Computed values

| Formula | Space group | Functional | Calculated band gap E<sub>g</sub> [eV] |
|---|---|---|---|
| rubidium osmium fluoride RbOsF<sub>6</sub> | R-3m, No. 166 | LDA | 0.96 |